Computed values

According to r2SCAN meta-GGA, A1 (fcc) Cu as an ideal crystal (0 K tensile loading normal to (114), laterally clamped and unsheared, slip excluded by the minimal cell, tension-positive convention) has a normal stress (at 31.5% strain) of 23.9 GPa, a normal stress (at 33% strain) of 23.9 GPa, a normal stress (at 36% strain) of 23.8 GPa and a normal stress (at 39% strain) of 23.6 GPa.